1. acid hydrolysis of the Sc–N bond in the ScN cluster model Sc(OH)F(H$_2$O)-NHSc(OH)$_2$(H$_2$O) by aqueous H$_3$O⁺, hydrolytic pathway, 1 M etchant, 3 added explicit waters: ωB97M-V/SMD//B3LYP-D4 (remark: this method missed its lab check; the metal has fewer neighbors than in many solids, so may react far more easily than its film; the metal may hold too few waters; ωB97M-V's barriers on metals are below measured ones; forms with a further bridge, which can be much lower, were left out) gas-phase ΔE$_{el}$ part of the activation Gibbs energy at 25 °C 60.3 kJ mol⁻¹, contribution of implicit solvation to the free energy of activation at 25 °C -3.4 kJ mol⁻¹, ΔZPVE term in ΔG‡ (25 °C) -1.9 kJ mol⁻¹, thermal enthalpy part of the Gibbs energy barrier at 25 °C -3.1 kJ mol⁻¹, entropic barrier −TΔS‡ at 25 °C 5.7 kJ mol⁻¹